Calculated properties

1. Pt(111)/wz-Al$_{0.67}$Sc$_{0.33}$N(0001)/Pt(111) heterostructure under short-circuit conditions, 8 cation planes thick, ordered alloy with zigzag chains of the rarer cation, fcc Pt strained to fit the film, abrupt single-domain model, with 2/3 N added for each outermost cation at its top interface, polarized away from the top interface: PBEsol on r2SCAN+rVV10 geometries (remark: not checked against measurements; an electrode reconstructed) n-type Schottky barrier shift at the top interface with respect to the stoichiometric case 0.42 eV
2. ferroelectric o-phase (Pca21) Hf$_{0.5}$Zr$_{0.5}$O$_2$ (111) layer between two grounded Ru (0001) contacts, 6 cation planes thick, ordered alloy, hcp Ru strained to fit the film, abrupt single-domain model, polarization counted from cubic fluorite, with Ta in place of all the outermost cations and 1/2 O added for each outermost cation at its top interface, polarized toward the top interface: PBEsol on r2SCAN+rVV10 geometries (remark: not checked against measurements; the film became distorted at an interface) n-type Schottky barrier shift at the top interface with respect to the stoichiometric case -0.64 eV
3. ferroelectric o-phase (Pca21) Hf$_{0.5}$Zr$_{0.5}$O$_2$ (001) layer between two grounded Mo (110) contacts, 8 cation planes thick, ordered alloy, bcc Mo strained to fit the film, abrupt single-domain model, polarization counted from cubic fluorite, with 1/2 O removed and 1/2 N added for each outermost cation at its top interface, polarized away from the top interface: r2SCAN+rVV10 (remark: not checked against measurements) n-type Schottky barrier shift at the top interface with respect to the stoichiometric case -0.12 eV
4. ferroelectric o-phase (Pca21) Hf$_{0.5}$Zr$_{0.5}$O$_2$ (001) layer between two grounded Ti-terminated TiN (111) contacts, 8 cation planes thick, ordered alloy, rock-salt TiN strained to fit the film, abrupt single-domain model, polarization counted from cubic fluorite, with 1/2 N added for each outermost cation at its top interface, polarized away from the top interface: r2SCAN+rVV10 (remark: not checked against measurements; the film became distorted at an interface; the reference film became distorted at an interface) n-type Schottky barrier shift at the top interface with respect to the stoichiometric case 0.27 eV
5. shorted SrRuO$_3$(001)/PbTiO$_3$(001)/SrRuO$_3$(001) MFM stack (tetragonal P4mm ferroelectric, SrO electrode termination), 17 cation planes thick, ending in TiO2, cubic perovskite SrRuO3 strained to fit the film, abrupt single-domain model, with Hf in place of all the outermost cations at its top interface, polarized toward the top interface: TASK on r2SCAN+rVV10 geometries (remark: not checked against measurements; sensitive to spin; a band edge is near the Fermi level in r2SCAN+rVV10, so carriers may spill into the film; sensitive to spin in the reference capacitor; carriers spilled into the film in r2SCAN+rVV10, so barriers and fields reflect a pinned band edge, not the interface in the reference capacitor) n-type Schottky barrier shift at the top interface with respect to the stoichiometric case 0.21 eV
6. ferroelectric o-phase (Pca21) Hf$_{0.5}$Zr$_{0.5}$O$_2$ (001) layer between two grounded W (110) contacts, 8 cation planes thick, ordered alloy, bcc W strained to fit the film, abrupt single-domain model, polarization counted from cubic fluorite, with 1/6 O removed for each outermost cation at its top interface, polarized away from the top interface: r2SCAN+rVV10 (remark: not checked against measurements) n-type Schottky barrier shift at the top interface with respect to the stoichiometric case -0.06 eV
7. a shorted capacitor of tetragonal (P4mm) PbTiO3 (001) between Pt(001) electrodes, 17 cation planes thick, ending in TiO2, fcc Pt strained to fit the film, abrupt single-domain model, with Zr in place of all the outermost cations at its top interface, polarized toward the top interface: LDA on r2SCAN+rVV10 geometries (remark: not checked against measurements; a band edge is near the Fermi level in r2SCAN+rVV10, so carriers may spill into the film) n-type Schottky barrier shift at the top interface with respect to the stoichiometric case 1.36 eV
8. shorted SrRuO$_3$(001)/BaTiO$_3$(001)/SrRuO$_3$(001) MFM stack (tetragonal P4mm ferroelectric, RuO$_2$ electrode termination), 17 cation planes thick, ending in BaO, cubic perovskite SrRuO3 strained to fit the film, abrupt single-domain model, with Sr in place of all the outermost cations at its top interface, polarized away from the top interface: RPBE on r2SCAN+rVV10 geometries (remark: not checked against measurements; sensitive to spin; a band edge may be pinned at the Fermi level; sensitive to spin in the reference capacitor) n-type Schottky barrier shift at the top interface with respect to the stoichiometric case 0.06 eV
9. a shorted capacitor of wurtzite Al0.67Sc0.33N (0001) between Al(111) electrodes, 8 cation planes thick, ordered alloy with zigzag chains of the rarer cation, fcc Al strained to fit the film, abrupt single-domain model, with 1/3 F added for each outermost cation at its top interface, polarized away from the top interface: RPBE on r2SCAN+rVV10 geometries (remark: not checked against measurements; an electrode reconstructed; an electrode reconstructed in the reference capacitor) n-type Schottky barrier shift at the top interface with respect to the stoichiometric case 0.68 eV